Computed values

oxygen interstitial near the heterointerface of an amorphous HfO2 film on amorphous In3GaZn2O8, 0.4 Å into the amorphous In3GaZn2O8 from interface 1, bonded to 1 Hf + 1 O + 2 Zn at charge 0, bonded to 2 In + 2 Zn at charge -2
functional: r²SCAN
remark: one site in one model; a metastable level in HSE06; the glass itself may hold the carrier; not converged with the cell's size; the same calculation in HSE06 missed its lab check
0/-1 CTL referenced to the VBM of amorphous In3GaZn2O8: 0.82 eV
-1/-2 CTL referenced to the VBM of amorphous In3GaZn2O8: 0.29 eV